Calculated properties

Compound  Case  Theory  Remark  Bond dissociation energy at 0 K [eV]
gas-phase dissociation ScCl2(OMe) → ScCl2 + OCH3  -  ωB97M-V//ωB97X-D3(BJ)  not checked against measurements; unsure, as CCSD(T) disagrees  4.97
gas-phase dissociation InMe2(SH) → InMe2 + SH  -  B2GP-PLYP-D3(BJ)//ωB97X-D3(BJ)  not checked against measurements  3.39
reaction SiOFBr(g) → SiFBr(g) + O(g)  -  r2SCAN-D4//ωB97X-D3(BJ)  not checked against measurements  5.56
gas-phase dissociation In(NMe2)2 → In(NMe2) + NMe2  -  ωB97M-V//ωB97X-D3(BJ)  not checked against measurements  0.59
gas-phase dissociation SnMe3F → SnMe2F + CH3  -  PBE0-D3(BJ)//ωB97X-D3(BJ)  not checked against measurements  2.87
the gas-phase dissociation HfCl3(NH2) → HfCl3 + NH2  -  CCSD(T)//ωB97X-D3(BJ)  not checked against measurements  4.62
gas-phase dissociation GaMeF → GaF + CH3  -  PBE0-D3(BJ)//ωB97X-D3(BJ)  not checked against measurements  0.78
gas-phase dissociation CH2Ph → Ph + CH2  parent molecule: benzyl radical  r2SCAN-D4//ωB97X-D3(BJ)  not checked against measurements  5.06